* Ge_Sn in free-standing monolayer SnO: HSE06 hybrid DFT (remark: the defect holds the carrier little better than the perfect sheet does; an unsure charge correction; such values missed their lab check) trap level E_t − E_v (−2/−1) 3.75 eV, trap depth E_c − E_t (−2/−1) 0.24 eV, vacuum-referenced (-1/-2) charge transition level -2.35 eV
* Si etch reaction in which OH⁻(aq) accompanied by N(CH3)4⁺(aq) cleaves the Si-Si bond of the model cluster Si(OH)3-SiH3, microsolvated by 3 additional H2O, c(preassociated etchant) = 1 mol/L, associative path: ωB97M-V/SMD//B3LYP-D4 (remark: this method missed its lab check) E_el(reactant complex) − E_el(separated reactants) -88.5 kJ mol⁻¹, electronic energy of the first transition state (Si-O bond formation) relative to the separated reactants -46.0 kJ mol⁻¹, electronic energy change from the separated reactants to the first intermediate (adduct) -72.4 kJ mol⁻¹, electronic energy of transition state 2, where the silicon–silicon bond breaks, relative to infinitely separated reactants -66.1 kJ mol⁻¹, ΔE_elec of INT2 (bond broken, new group on the center) vs. separated reactants -99.1 kJ mol⁻¹, ΔE(TS3, H transfer) relative to isolated reactants -82.9 kJ mol⁻¹
* nickel digermanide (space group Cmce, no. 64), r2SCAN-optimized geometry, lattice parameters a > b > c: DFT (PBEsol) Sharvin conductance per unit area through the (111) plane 0.680 ×10¹⁵ S/m²
* AlN(10-10), with one F on each top Al and one H on each top N, after adsorbing 6.5 HF per nm², removal of one surface atom as AlF3(g), 0.93 nm² cell: rev-vdW-DF2//r²SCAN+rVV10 (remark: not checked against measurements; a rebuilt layer, which a real surface needn't reach; an upper bound) lowest removal energy found among the sites, with any ligands supplied by the surface 2.90 eV
* AlF3 (amorphous), reaction Al(C2H5)2* + F* + Zn(C2H5)2(g) → Al(C2H5)3* + ZnF(C2H5)(g) at a top Al atom (originally bonded to 5 F), lateral cell area of 1.39 nm²: rev-vdW-DF2//r²SCAN+rVV10 (remark: not checked against measurements; a state may be metastable; one site of one small amorphous model) ΔE of ligand uptake 1.80 eV
* CF2 on Si(111) terminated by one H atom per surface Si atom, coverage 0.87 per nm², reacted: CHF2 (with H from the surface, on Si): HSE06-D3//r²SCAN+rVV10 (remark: not checked against measurements; other products may be lower) reaction energy for chemisorption from the gas, with reaction at the surface (negative = exothermic) -2.75 eV
* bixbyite In2O3 (space group Ia-3), interstitial H next to interstitial O, charge 0, spin 1/2, about C1 symmetry, nucleus: In with 7 O at 2.16 to 2.39 Å and 1 H at 2.43 Å, 2.18 Å from the atom with the most spin: HSE06 hybrid DFT (remark: this charge is never the stable one) C_Q(¹¹⁵In) 101 MHz, nuclear quadrupole coupling asymmetry η 0.76, spin-up minus spin-down electron count in the atom's Voronoi cell -0.003 electrons, local s-channel spin population (PAW-sphere projection) -0.005 electrons, net p-electron spin within the atom's projector augmented-wave sphere -0.004 electrons, d-projected spin magnetization within the atom's PAW sphere 0.003 electrons
* amorphous SiO2 with 4.1×10¹⁴ OH/cm², (cyclopentadienyl)indium adsorbed, 1.45 nm² slab cell, gas phase at 10 Pa: transition-state theory on ωB97M-V//r²SCAN+rVV10 (remark: not checked against measurements; one patch of a glass that a learned potential made; the reference surface relaxed to a lower form; the slab has a lower form) log10 θ_eq of the intact molecule at 250 °C, neglecting reactions -4.2
* gas-phase dipolar dissociation e⁻ + B(AsH3) → AsH3⁺ + B⁻ + e⁻: r²SCAN-D4//ωB97X-D3(BJ) (remark: not checked against measurements) thermodynamic threshold (T = 0 K) 9.63 eV
* substitutional Se on the Mo site in freestanding 2H-MoSe2 monolayer: dielectric-dependent range-separated hybrid r²SCAN favored charge state with the Fermi energy at the gap centre 0.00 e, highest stable charge state 1 e, q_min (stable charge states) -1 e
* clean Mo(110) surface, surface Mo atom (bonded to 10 Mo, and to Mo of the adsorbate; 0.1 Å below the adsorbate-free surface's top heavy atom; one of 2 alike) beside the adsorbed product of the step MoCl3* → MoCl2* + Cl* (earlier: MoCl5 dissociates at its bond to Cl, then the fragment gives Cl to the face), 0.89 nm⁻² coverage: PBEsol ΔSCF on r²SCAN+rVV10 geometries (remark: its lab check passed, but had no case like this; the product may have lower forms) Mo 3d5/2 BE (vs. E_F, one-point calibration to experiment) 227.44 eV, ΔBE(Mo 3d5/2) vs. the substrate peak -0.45 eV
* silicon-rich hydrogenated amorphous silicon nitride (SiN:H) with 13% H (modelled as Si52N56H16), one H2O molecule, at one cell's lowest site, centred 2.13 Å from the nearest atom of the undisturbed glass, closest contact H to H 1.71 Å, at rest: r²SCAN+rVV10 (remark: the glass is a bond-switching model; for the intact gas, which may also react with the glass) net charge of the molecule from Bader analysis -0.05 e, longest molecular bond length 0.981 angstrom, largest single-atom displacement of the glass network 0.17 angstrom, strain energy stored in the glass 0.06 eV
* Al3Nb (space group I4/mmm), 0.2 at.% excess Al, D022 structure: PBEsol + dilute-defect thermodynamics (remark: the same calculation in r2SCAN missed its lab check on diffusion in compounds) in-plane (⟂ c) effective diffusion activation energy at 300 °C, Al vacancy mechanism, including formation and migration terms 3.46 eV, Q_eff ⊥ c (300 °C, Al antisite-vacancy pair, formation + migration) 4.72 eV, Q_eff ⊥ c (300 °C, Nb antisite-vacancy pair, formation + migration) 7.61 eV, effective activation energy for Al interstitial-mediated diffusion in the basal plane at 300 °C (formation + migration) 4.29 eV
* hexagonal lanthanum oxide (space group P-3m1, no. 164), Zn(La) defect, M_tot = 1 μ_B at q = -2, M_tot = 0 μ_B at q = -3: r2SCAN meta-GGA (remark: one charge is never the lowest (negative U); the host also self-traps holes; such energies were too low in their lab check) vertical photoluminescence energy for hole capture at charge -3 2.20 eV
* ZnO(0001) (wurtzite, hydroxylated, 5.6 bridging OH/nm²), adsorbed product of the step OH* + aniline → NHPh* + H2O, 0.92 nm⁻² coverage: r²SCAN on r²SCAN+rVV10 geometries (remark: the slab has an unscreened polarization field; the product may have lower forms) E_vac(with adsorbate) − E_vac(without adsorbate) 1.00 eV
* gaseous AlF3(PMe3), name: trifluoro(trimethylphosphine)aluminium: ωB97X-D3(BJ) zero-point energy 3.357 eV
* InGaZnO4 in the amorphous state, O atom (bonded to 1 In, 1 Ga and 1 Zn; 3.05 Å from the defect) at interstitial H (charge +1; as a hydroxyl; nearest metals Ga at 2.3 Å, Zn at 2.4 Å, Zn at 2.6 Å, In at 2.8 Å and In at 2.8 Å): HSE06 on r²SCAN geometries (remark: such values missed their lab check; a learned potential made the glass; includes a lasting rearrangement of the glass) ¹⁷O NMR quadrupolar coupling parameter C_Q 6.12 MHz
* MoI4* + SiCl3* → MoI3* + SiCl3I* on tetragonal MoSi2(112) (Si termination): rev-vdW-DF2 (remark: this method puts whole depositions too far uphill) reaction energy for separately adsorbed reactants and products -0.33 eV
* gas-phase dissociative ionization e⁻ + BMe(NH2)2 → B(NH2)2 + CH3⁺ + 2 e⁻: PBE0-D3(BJ)//ωB97X-D3(BJ) (remark: not checked against measurements) thermodynamic threshold (T = 0 K) 14.32 eV
* hydroxylated monoclinic HfO2 (-111) facet with 2.3 terminal OH and 2.3 μ-OH groups per nm², surface Hf atom (bonded to 7 O; 1.6 Å below the adsorbate-free surface's top heavy atom) beside intact adsorbed CO, 0.76 nm⁻² coverage: r²SCAN ΔSCF on r²SCAN+rVV10 geometries (remark: its lab check passed, but had no case like this; its calibration, in a metal, may not carry over; less sure for a transition metal in a compound) Hf 4f7/2 core-electron binding energy (CEBE) from the adsorbate-free substrate's vacuum level on a scale anchored to one measured line 21.65 eV
* clean W(110) surface, reaction Mo(MeCp)(CO)2(NO) → Mo(MeCp)(CO)(NO)* + CO* (Mo(MeCp)(CO)2(NO) = dicarbonyl(methylcyclopentadienyl)(nitrosyl)molybdenum) at a full inhibitor layer of (dimethylamino)trimethylsilane (bound by SiMe3(NMe2) → SiC5H14N* + ½ H2; 2.0 per nm²), lateral cell area: 1.48 nm²: rev-vdW-DF2//r²SCAN+rVV10 (remark: not checked against measurements; other bonds change too; the inhibitors move aside, over an unknown barrier) ΔE, separated reactants → adsorbed products -7.01 eV
* amorphous In-Zn-O with In:Zn = 1:3, O atom (bonded to 4 Zn; 3.08 Å from the defect) at interstitial H (charge -1; as H on metal; nearest metals Zn at 1.6 Å, Zn at 1.9 Å, In at 2.9 Å, Zn at 3.0 Å and Zn at 3.0 Å): r2SCAN meta-GGA (remark: not checked against measurements; a learned potential made the glass; usually not the lowest form at this charge; without the cell's charged background, about 0.2 eV higher per unit of positive charge; with the core hole its sign may differ) initial-state oxygen 1s core-electron binding energy minus its mean value in the film without defects 0.21 eV, ΔE_B(O 1s, initial state) with respect to the same site in the defect-free cell 0.03 eV
* reaction Rh(cod)(Cp)* + O* → Rh(cod)* + cyclo[CH(O)CHCHCHCH]* on Rh(111), cod: 1,5-cyclooctadiene: harmonic transition-state theory on optB88-vdW//rev-vdW-DF2 (remark: the same calculation in rev-vdW-DF2 missed its lab check on barriers; only an estimate, as no saddle converged) log10 of the forward rate coefficient in s⁻¹ per surface site at 200 °C, for unit coverages of the reactants 2.6, log10 of the forward rate coefficient in s⁻¹ per surface site at 300 °C, for unit coverages of the reactants 4.4, log10 of the forward rate coefficient in s⁻¹ per surface site at 400 °C, for unit coverages of the reactants 5.6, lg(k_rev/s⁻¹) at 300 °C, site-normalised, unit coverages -5.1
* gas-phase dissociation ZrCp2Cl⁺ → ZrCpCl⁺ + Cp: ωB97M-V//ωB97X-D3(BJ) (remark: not checked against measurements) D(0 K) 4.66 eV
* adsorbed TaF4 on Si-terminated TaSi2(10-12): detailed balance with unit sticking on rev-vdW-DF2 (remark: this method missed its lab check on binding energies) log10 of the desorption rate constant in s⁻¹ at 200 °C -6.7, log10 of the desorption rate constant in s⁻¹ at 300 °C -2.6, log10 of the desorption rate constant in s⁻¹ at 400 °C 0.3
* oxidative attack of HO2⁻ on the Si–Si bond of the SiH2(SiH3)–SiH3 cluster model of Si in water, 1 M etchant, +3 explicit H2O, multi-step oxidation: ωB97M-V/C-PCM//B3LYP-D4 (remark: this method missed its lab check; the change with temperature is unreliable) log10 k (Eyring, per bond, k in s⁻¹, 80 °C, 1 M etchant) 5.3
* an O vacancy with added 2 F near the interface of amorphous Al2O3 on amorphous InGaZnO4, 0.4 Å into the amorphous Al2O3 from interface 2: HISS (remark: one site in one model; shallow levels aren't counted; includes a wider rearrangement of the stack) stable charge state across the a-InGaZnO4 band gap 0.00 e
* formation of [MoCl4(H2O)2] and H2O from [MoCl3(OH)(H2O)2], Cl⁻ and H⁺ in aqueous solution: LC-ωPBE-D3(BJ)/SMD//B3LYP-D4 with no outer waters and a literature proton hydration energy (remark: not checked against measurements, and ωB97M-V/SMD's mean absolute error on binding constants is 8.1 log units) log_10 K (25 °C) 1.9
* (011) twin interface in monoclinic ZrO2: r2SCAN meta-GGA (remark: not checked against measurements; may depend on the cell's size) W_sep (to plain, relaxed crystal faces) 2.56 J m-2
* amorphous In-Ga-Zn oxide (In:Ga:Zn = 2:3:1), O atom (bonded to 2 In and 1 Zn; 3.56 Å from the defect) at interstitial H (charge -1; as H on metal; nearest metals In at 1.8 Å, Ga at 1.8 Å, Zn at 2.8 Å, Ga at 3.0 Å and In at 3.1 Å): r2SCAN meta-GGA (remark: such values missed their lab check; a learned potential made the glass; usually not the lowest form at this charge) ¹⁷O NMR quadrupolar coupling parameter C_Q 3.18 MHz, asymmetry parameter of the nuclear quadrupole interaction 0.52
* Ti3AlC(001)/a-HfO2/Ti3AlC(001) stack, O vacancy (1.8 Å into the amorphous HfO2 from the electrode's outer plane; nearest its centre are Al at 1.7 Å, Hf at 2.1 Å and Hf at 2.2 Å) in a stack: PBEsol on r²SCAN geometries (remark: atoms' shifts narrowly missed their lab check; one small model of the interface; the stack's own moments are left out) initial-state Hf 4f BE with the defect minus that without it, for one atom 3.5 Å from the defect center -0.07 eV, initial-state O 1s BE with the defect minus that without it, for one atom 3.6 Å from the defect center -0.03 eV, initial-state Ti 2p BE with the defect minus that without it, for one atom 3.7 Å from the defect center 0.04 eV, initial-state Hf 4f BE with the defect minus that without it, for one atom 3.8 Å from the defect center 0.04 eV, initial-state O 1s BE with the defect minus that without it, for one atom 3.9 Å from the defect center 0.03 eV
* SiC (space group P63mc), Tl on Si's site at the double Shockley stacking fault (6,2) on (0001), 4H polytype, Zhdanov numbers counted towards the Si face, charge -1, relative to its hexagonal site in the bulk on the polar fault's lower-energy side: PBEsol on rescaled r²SCAN geometries (VASP) (remark: not checked against measurements; uncertain by about 0.01 eV from the potential step across the fault) relative energy of the site in a cubic-stacked layer 0.9 Å from the fault centre towards the anion-terminated face 0.199 eV, site energy at 1.6 Å from the fault center toward the cation face (cubic stacking) 0.132 eV, site energy at 4.1 Å from the fault center toward the cation face (cubic stacking) 0.068 eV